Computed values

[MACE-MPA-0 (machine-learned potential)] PtYZn [I4mm]: GH = 18.96 GPa, Young's modulus E in the Hill approximation = 53.24 GPa, elastic stiffness constant C11 = 118.6 GPa, elastic stiffness constant C12 = 66.69 GPa, elastic stiffness constant C13 = 80.28 GPa, elastic stiffness constant C33 = 151.9 GPa
[r²SCAN+rVV10] PbPTe3 [R-3], sheet, 2 layers: EA = 4.08 eV